perovskite BaZrO3 supercell of 8 formula units with 1 Ba vacancy and 1 O vacancy, most favourable arrangement found, vanishing stress tensor, Amm2 / r2SCAN+rVV10 (remark: not checked against measurements) / fractional contribution of oxygen to the valence band edge 0.99 / zirconium character of the conduction-band-edge states 0.52 / oxygen character of the conduction-band-edge states 0.34 / barium character of the conduction-band-edge states 0.13
perovskite PbTiO3 with 6 Ti replaced by Zr in a supercell of 8 formula units, one SQS, cell shape and volume relaxed to zero stress, space group Cc / r2SCAN+rVV10 (remark: not checked against measurements) / fractional contribution of oxygen to the valence band edge 0.69 / fractional contribution of lead to the valence band edge 0.30 / titanium character of the conduction-band-edge states 0.44 / lead character of the conduction-band-edge states 0.29 / oxygen character of the conduction-band-edge states 0.16 / zirconium character of the conduction-band-edge states 0.11
Sr4Ti3O10 in the Ruddlesden-Popper structure with lanthanum and sodium dopants on strontium sites (1 La and 1 Na in 2 formula units), lowest-energy configuration found, zero stress, space group P1 / r2SCAN+rVV10 (remark: not checked against measurements; the Ruddlesden-Popper cell can't hold tilts that may lower it) / fractional contribution of oxygen to the valence band edge 0.97 / titanium character of the conduction-band-edge states 0.95
perovskite BaTiO3 with 1 La and 1 Na both substituting for Ba per 8 formula units, space group Cm, lowest-energy configuration sampled, fully relaxed at zero pressure / r2SCAN+rVV10 (remark: not checked against measurements) / fractional contribution of oxygen to the valence band edge 0.99 / titanium character of the conduction-band-edge states 0.93 / oxygen character of the conduction-band-edge states 0.06
SrZrO3 perovskite with 1 Zr on Sr sites and 1 strontium vacancy per 8 f.u., zero-stress geometry, most favorable configuration found, SG Pmm2 / r2SCAN+rVV10 (remark: not checked against measurements) / fractional contribution of oxygen to the valence band edge 0.97 / zirconium character of the conduction-band-edge states 0.81 / strontium character of the conduction-band-edge states 0.12 / oxygen character of the conduction-band-edge states 0.07